Simulation summary

Co on W's site beside O on Se's site in free-standing monolayer 2H-WSe2
functional: r2SCAN+rVV10
most stable charge with Fermi level in mid gap: 0.00 e

As adatom on a freestanding 2H-WS₂ monolayer
functional: hybrid DFT (HSE06)
remark: a charge is only barely stable
most stable charge with Fermi level in mid gap: 0.00 e
highest stable charge: 1 e
lowest stable charge: -1 e

one Al adatom on unsupported puckered single-layer GeS
functional: hybrid DFT (HSE06)
most stable charge with Fermi level in mid gap: 1 e
highest stable charge: 1 e
lowest stable charge: -1 e

Ru atom at an interstitial site inside a suspended 2H-MoS₂ monolayer
functional: rev-vdW-DF2
most stable charge with Fermi level in mid gap: 0.00 e

Co_Pd point defect in a free-standing Cairo-pentagonal PdS₂ monolayer
functional: dielectric-dependent range-separated hybrid r2SCAN
remark: a charge is only barely stable
most stable charge with Fermi level in mid gap: 0.00 e
highest stable charge: 1 e
lowest stable charge: -1 e